Computed values

[dielectric-dependent range-separated hybrid r2SCAN] extra H atom on the surface of free-standing pentagonal monolayer PdSe₂: preferred charge state when the Fermi level lies at the middle of the band gap = 0.00 e, highest stable charge state = 1 e, minimum stable defect charge q_min = -1 e
[dielectric-dependent range-separated hybrid r2SCAN] an adatom of W on free-standing monolayer WSi2N4: preferred charge state when the Fermi level lies at the middle of the band gap = 0.00 e, highest stable charge state = 1 e, minimum stable defect charge q_min = -1 e
[rev-vdW-DF2] CH on Se's site in free-standing monolayer 2H-WSe2: preferred charge state when the Fermi level lies at the middle of the band gap = -1 e
[rev-vdW-DF2] an adatom of Au on free-standing monolayer MoS2 (2H) under 4% biaxial tension: preferred charge state when the Fermi level lies at the middle of the band gap = 0.00 e
[HSE06] Au_ad on free-standing ML InSe: preferred charge state when the Fermi level lies at the middle of the band gap = 1 e, highest stable charge state = 1 e, minimum stable defect charge q_min = -1 e
[rev-vdW-DF2] P-for-Se substitution in a suspended 2H Janus WSSe monolayer: preferred charge state when the Fermi level lies at the middle of the band gap = -1 e
[rev-vdW-DF2] single S vacancy in a freestanding GaS monolayer: preferred charge state when the Fermi level lies at the middle of the band gap = 0.00 e
[r2SCAN+rVV10] Y adatom on a freestanding 1T-phase SnS₂ monolayer (remark: a further charge may be stable): preferred charge state when the Fermi level lies at the middle of the band gap = 1 e
[HSE06] Si_Mo in free-standing monolayer MoSi₂N₄: preferred charge state when the Fermi level lies at the middle of the band gap = -1 e, highest stable charge state = 1 e, minimum stable defect charge q_min = -2 e
[r2SCAN+rVV10] Ti adatom adsorbed above the outer S atomic plane of free-standing monolayer Janus 2H-MoSSe: preferred charge state when the Fermi level lies at the middle of the band gap = 0.00 e
[r2SCAN+rVV10] Sn_S defect in a free-standing 1T-HfS₂ monolayer (remark: a further charge may be stable): preferred charge state when the Fermi level lies at the middle of the band gap = 2 e
[r2SCAN+rVV10] vacancy of P in free-standing monolayer phosphorene: preferred charge state when the Fermi level lies at the middle of the band gap = 0.00 e
[r2SCAN+rVV10] Sn on B's site beside Cl on N's site in free-standing monolayer h-BN: preferred charge state when the Fermi level lies at the middle of the band gap = 0.00 e
[HSE06] Se_Pt defect in a free-standing 1T-PtSe₂ monolayer: preferred charge state when the Fermi level lies at the middle of the band gap = 0.00 e, highest stable charge state = 1 e, minimum stable defect charge q_min = 0.00 e
[r2SCAN+rVV10] Ni adatom on a freestanding 1T-phase ZrS₂ monolayer: preferred charge state when the Fermi level lies at the middle of the band gap = 0.00 e
[HSE06] Mn on Mo's site in free-standing monolayer 2H-MoSe2: preferred charge state when the Fermi level lies at the middle of the band gap = 0.00 e, highest stable charge state = 1 e, minimum stable defect charge q_min = -1 e
[r2SCAN+rVV10] S-substitutional Te in freestanding ML 2H-WS₂: preferred charge state when the Fermi level lies at the middle of the band gap = 0.00 e
[rev-vdW-DF2] Se on Sn's site in free-standing monolayer 1T-SnSe2: preferred charge state when the Fermi level lies at the middle of the band gap = 0.00 e
[r2SCAN+rVV10] vacancy of N in free-standing monolayer ZrNCl (β) (remark: a further charge may be stable): preferred charge state when the Fermi level lies at the middle of the band gap = 1 e
[r2SCAN+rVV10] Re_Mo+V_Te defect complex in free-standing 2H-MoTe₂ single layer: preferred charge state when the Fermi level lies at the middle of the band gap = 0.00 e